DFT results

| compound | case | theory | remark | result |
|---|---|---|---|---|
| RuAl(110) (clean surface) | Zn atom (in C2H5Zn; bonded to C, and to 2 Ru of the surface) of reacted ZnEt2 (split into C2H5Zn (on Ru) and C2H5 (on Ru)), adsorbed at a surface density of 1.00 × 10¹⁴ per cm² | r2SCAN ΔSCF on r2SCAN+rVV10 geometries | its lab check passed, but had no case like this; its calibration, in a metal, may not carry over; other products may be lower | binding energy of the Zn 2p3/2 photoemission line (zero at the Fermi level, calibrated using one measured line) 1020.83 eV |
| MoI* → Mo* + I* on Mo(111) | - | rev-vdW-DF2 | this method puts whole depositions too far uphill | surface reaction energy ΔE, each adsorbate in its own cell -0.11 eV |
| clean (100)-oriented TiN surface | reaction [C5H9O2]* + MoCl5 → Cl* + [C5H9O2]MoCl4* at a full inhibitor layer of pivalic acid (bound by tBuCOOH → C5H9O2* + ½ H2; 3.9 per nm²), cell footprint 1.78 nm² | rev-vdW-DF2//r2SCAN+rVV10 | not checked against measurements; from a constrained structure, not a true saddle; the adsorbed precursor is ionized, so this holds only at about one per cell; the reference layer relaxed to a lower form | transition-state energy relative to the adsorbed state 3.97 eV |
| aqueous Si-Sn scission with F⁻ as the etching species (SiH2(OH)-SnH3 cluster for SiGeSn) | 1 M etchant, +3 explicit H2O, direct reaction, no adduct formed | ωB97M-V/SMD//B3LYP-D4 | this method missed its lab check; a lower path may exist | ΔG‡ at 25 °C (maximum rise in G from the reactants or any prior minimum) 48.6 kJ mol⁻¹; log10 of the reaction rate per bond in 1/s from the Eyring equation at 25 °C with 1 M etchant 4.3; log10 k_Eyring (second order, per bond, k in L mol⁻¹ s⁻¹, dilute limit, 25 °C) 4.3 |
| IrCl(CO)2 adsorbed on IrAl(110) exposing both Al and Ir atoms | - | rev-vdW-DF2 | - | shortest Ir–Al bond length between adsorbate and surface 2.42 Å; nearest-neighbour distance from adsorbate Ir to surface Ir 2.79 Å; shortest C–Ir bond length between adsorbate and surface 1.99 Å; shortest Cl–Ir bond length between adsorbate and surface 2.48 Å; d_max(Ir-C) within the adsorbate 2.08 Å; d_max(C-O) within the adsorbate 1.18 Å |
| amorphous 2:1:2 indium-gallium-zinc oxide | O atom (bonded to 1 In, 1 Ga and 2 Zn; 2.87 Å from the defect) at an O vacancy (charge +2; the missing O was bonded to 2 In, 1 Ga and 1 Zn; nearest metals Zn at 1.9 Å, Ga at 2.0 Å, In at 2.4 Å, In at 2.6 Å and Ga at 3.3 Å) | r2SCAN | such values missed their lab check; a learned potential made the glass | ¹⁷O quadrupolar coupling constant C_Q -3.26 MHz; asymmetry parameter of the nuclear quadrupole interaction 0.62 |
| ionizing collision of an electron with a free AlOF2 molecule producing AlF2 + O⁺ + 2e | - | ωB97M-V//ωB97X-D3(BJ) | not checked against measurements; unsure, as CCSD(T) disagrees | reaction threshold energy from thermochemistry at 0 K 18.43 eV |
| an isolated pair of neutral Al and Ge atoms | lowest electronic state found, head-on collision, by centre-of-mass energy | scalar-relativistic r2SCAN | not checked against measurements | apsis of the collision at 1 eV 1.782 Å; apsis of the collision at 3 eV 1.673 Å; apsis of the collision at 10 eV 1.460 Å; apsis of the collision at 30 eV 1.196 Å; apsis of the collision at 100 eV 0.904 Å; apsis of the collision at 300 eV 0.688 Å |
| Mg-substituted rutile TiO2 (8-f.u. supercell, 1 Mg_Ti, 1 oxygen vacancy) | energetically preferred among sampled configurations, (110) thin film coherent with IrO2, Cm structure, axes a ≤ b of the rutile parent cell | r2SCAN+rVV10 | not checked against measurements; functionals disagree on whether it's polar; for one orientation of the dopants; the cell is polar, so this may be a frozen ferroelectric's response; undoped rutile TiO2 comes out much too soft; includes local shifts around the defects | ionic polarization calculated from formal charges 30.8 μC cm⁻² |
| amorphous 1:1:2 indium-gallium-zinc oxide | O atom (neighbours Zn at 1.96 Å (which has 4 O), Zn at 2.04 Å (4 O), In at 2.15 Å (6 O), In at 2.15 Å (5 O)), undefected host, quenched structure no. 6 | r2SCAN ΔSCF | not checked against measurements; a learned potential made the glass | oxygen 1s core-level binding energy minus its mean value in the film without defects 0.03 eV |
| sinoite (disilicon dinitride oxide) | Ru_i migration, path: the lowest for long-range travel along one line, charge +1 | HSE06 | a rival form or path lies close; the supercell may bias an open shell's anisotropy; not checked against measurements | rate of change of the diffusion barrier with equibiaxial tensile strain in the (001) plane -105 meV/%; slope of the hopping barrier versus tensile strain for uniaxial loading along [100] 2 meV/% |
| SiBr3Cl(a) → SiBr3(a) + Cl(a) on the Si-terminated (110) face of Mo3Si | - | rev-vdW-DF2 | not checked against measurements | surface reaction energy ΔE, each adsorbate in its own cell -1.42 eV |